First-principles data

r2SCAN ΔSCF on r2SCAN+rVV10 geometries gives a Br atom (no bond to the surface; accepting 3 H bonds from O) of reacted HBr (split into Br (with no bond to the surface) and H (on O)) on OH/H2O-terminated AlN(0001) (3:1, one adsorbate on each top Al atom) (adsorbate coverage of 1.00 per nm²) (remark: not checked against measurements; the slab has an unscreened polarization field; the surface is metastable, as it has a lower form; other products may be lower) a Br 3d5/2 BE shift (reference: Br attached to H in HBr vapor) of -4.63 eV, an initial-state term of ΔE_B(Br 3d5/2) relative to Br attached to H in HBr gas of -2.61 eV and a final-state relaxation contribution to the Br 3d5/2 chemical shift from bromine bonded to hydrogen in the free HBr molecule of -2.02 eV.